DFT results

Calculations on a (001)-oriented surface of Rh8Co (I4/mmm) (7.5 Å film) with PBEsol (remark: not the ground state) yield a density of states within about 0.2 eV of the Fermi level of 1.808 states/eV per atom, a spin polarisation near the Fermi level of -0.91 % and a largest spin moment on one atom of 1.822 μB.
Calculations on a (001)-oriented surface of TaW2 (C2/m) (18.2 Å film) with PBEsol yield a density of states within about 0.2 eV of the Fermi level of 0.597 states/eV per atom.
Calculations on a (100)-oriented surface of Ca3Mg2In3 (Immm) (11.7 Å film) with HSE06 yield a density of states within about 0.2 eV of the Fermi level of 0.516 states/eV per atom.
Calculations on a (010)-oriented surface of UReB4 (Cmmm) (4.6 Å film) with HSE06 yield a density of states within about 0.2 eV of the Fermi level of 0.330 states/eV per atom.
With r2SCAN+rVV10, we obtain for ScNiAlN (P4/nmm) a density of states within about 0.2 eV of the Fermi level of 0.375 states/eV per atom.
Calculations on a (001)-oriented surface of PtCu5Zn6 (Immm) (17.2 Å film) with HSE06 yield a density of states within about 0.2 eV of the Fermi level of 0.273 states/eV per atom.
With PBEsol, we obtain for a (001) thin film of TaSn (about 11 Å thick) a density of states within about 0.2 eV of the Fermi level of 0.483 states/eV per atom.
With vdW-DF-cx, we obtain for Ni3CuAl2 (P4/mmm) a density of states within about 0.2 eV of the Fermi level of 0.505 states/eV per atom.
With r²SCAN, we obtain for ordered Hf0.5Ti0.5Te2 (P2/m) a density of states within about 0.2 eV of the Fermi level of 0.323 states/eV per atom.
With mBEEF, we obtain for a (100)-oriented surface of TaRh2Al (I4/mmm) (8.1 Å film) a density of states within about 0.2 eV of the Fermi level of 0.652 states/eV per atom.
With HISS, we obtain for a (100)-oriented surface of Hf3NiGe2 (Pnma) (10.6 Å film) a density of states within about 0.2 eV of the Fermi level of 0.363 states/eV per atom.
With PBEsol, we obtain for BaCuSnSb (Cmcm) a density of states within about 0.2 eV of the Fermi level of 0.384 states/eV per atom, a shear modulus (Hill average) of 24.90 GPa, a Young's modulus (Hill average) of 64.70 GPa, a Poisson's ratio (Hill average) of 0.299, a longitudinal speed of sound in a polycrystal of 3.542 km/s and a transverse speed of sound in a polycrystal of 1.896 km/s.
With HSE06, we obtain for In5N2PAs2 (Imm2) a density of states within about 0.2 eV of the Fermi level of 0.017 states/eV per atom.
Calculations on BaLa2Co (R-3m) with PBEsol yield a density of states within about 0.2 eV of the Fermi level of 0.907 states/eV per atom and a mean Fermi velocity of 3.131 10⁵ m/s.
Calculations on the (110) surface of MgRuNiGa (F-43m) (6.3 Å film) with r2SCAN+rVV10 yield a density of states within about 0.2 eV of the Fermi level of 0.782 states/eV per atom.
Calculations on a (110)-oriented surface of NbNi2Zn3 (P4/mmm) (8.1 Å film) with r2SCAN-L yield a density of states within about 0.2 eV of the Fermi level of 0.600 states/eV per atom.
With r2SCAN+SOC, we obtain for a (110)-oriented surface of Nb6CP2 (C2/m) (12.7 Å film) a density of states within about 0.2 eV of the Fermi level of 0.599 states/eV per atom.
Calculations on a (110) thin film of PtNiAl2 (about 8 Å thick, with Ti for the outermost Al) with HSE06 (remark: doubtful) yield a density of states within about 0.2 eV of the Fermi level of 0.374 states/eV per atom.
With r²SCAN, we obtain for the (010) surface of Ti4CoAl3 (Cm) (7.5 Å film) a density of states within about 0.2 eV of the Fermi level of 1.019 states/eV per atom.
Calculations on a (100)-oriented surface of Ag2F5 (C2/c) (13.5 Å film) with HSEsol yield a density of states within about 0.2 eV of the Fermi level of 0.343 states/eV per atom.
With HSE06, we obtain for a (100)-oriented surface of HfFeNiSi2 (I-4m2) (5.5 Å film) a density of states within about 0.2 eV of the Fermi level of 0.386 states/eV per atom, a spin polarisation near the Fermi level of 27.27 % and a largest spin moment on one atom of 2.596 μB.
With EV93, we obtain for a (11-20)-oriented surface of V4AuAlC2 (P-6m2) (4.3 Å film) a density of states within about 0.2 eV of the Fermi level of 0.583 states/eV per atom.
With r²SCAN, we obtain for a (001) thin film of Nb3WMo2 (about 14 Å thick ({110} on the underlying cubic axes)) a density of states within about 0.2 eV of the Fermi level of 0.812 states/eV per atom.
With PBEsol, we obtain for a (110)-oriented surface of AuCu2 (I4/mmm) (6.5 Å film) a density of states within about 0.2 eV of the Fermi level of 0.286 states/eV per atom.
Calculations on a (11-20)-oriented surface of HfZrCTe (P-3m1) (8.7 Å film) with PBEsol yield a density of states within about 0.2 eV of the Fermi level of 0.553 states/eV per atom.
With MS-PBEl, we obtain for Mg2LaSnGe (I4mm) a density of states within about 0.2 eV of the Fermi level of 0.442 states/eV per atom.
Calculations on RhCo (P4mm) with HSE06 yield a density of states within about 0.2 eV of the Fermi level of 0.549 states/eV per atom, a spin polarisation near the Fermi level of -50.12 % and a largest spin moment on one atom of 2.273 μB.
With rVV10, we obtain for NbSn2S6 (C2/m) a density of states within about 0.2 eV of the Fermi level of 0.271 states/eV per atom, a shear modulus (Hill average) of 20.99 GPa, a Young's modulus (Hill average) of 53.02 GPa and a Poisson's ratio (Hill average) of 0.263.
Calculations on Sc5Rh4Sn (P4/mmm) with N12 yield a density of states within about 0.2 eV of the Fermi level of 0.409 states/eV per atom.
With MS-PBEl, we obtain for a (010)-oriented surface of VPd5 (Cmmm) (22.8 Å film) a density of states within about 0.2 eV of the Fermi level of 0.991 states/eV per atom, a spin polarisation near the Fermi level of 31.85 % and a largest spin moment on one atom of 1.483 μB.
With r²SCAN, we obtain for a (110)-oriented surface of PdCuZnAl (F-43m) (6.3 Å film) (remark: doubtful: the k-mesh, or the interpolation on it, may be too coarse) a density of states within about 0.2 eV of the Fermi level of 0.336 states/eV per atom.
Calculations on RuPt5Pd4 (P4/mmm) with PBEsol yield a density of states within about 0.2 eV of the Fermi level of 1.581 states/eV per atom.